a mean-field microkinetic model on rev-vdW-DF2 (worse than guessing on published processes) gives thermal ALD of PtSi on Si-terminated PtSi(011) (axes b < a < c) from Pt(CH2CHCH2)2, then SiH4 (doses: 10 Pa for 2 s then 100 Pa for 10 s, with 5 s purges) (remark: this model missed its lab check; growth from the precursor alone may be false; the model has no sink for the precursor's carbon, so any that stays limits growth; saturation is unsure, as dense layers rebuild the surface; no growth of PtSi, with solid C favoured; that may be false, as this functional puts deposition too far uphill; a gap in growth may be false, as a full layer can jam in the model) a net Pt growth per cycle (300 °C) of 0.023 atoms/nm², a net Si growth per cycle (300 °C) of 0.023 atoms/nm², a net Pt growth per cycle (400 °C) of 0.13 atoms/nm² and a net Si growth per cycle (400 °C) of 0.13 atoms/nm².